Simulation summary

We ran LDA on niobium sulfide (Nb$_{2}$S$_{5}$) (Pmmn) and found that its computed band gap is 0.0 eV.
We ran LDA on BaCaTi2O6 (P4/mmm) and found that its volume is 12 Å³/atom.
When Al1 As1 Ga1 Sb1(11$\bar{2}$0) surface (P3m1) (8.5 Å thick film) is calculated with LDA, the EA is 4.2 eV.
When intermetallic RuNiGaAl (P4mm) is calculated with PET-OMat-S (machine-learned potential), the volume is 13 Å³/atom.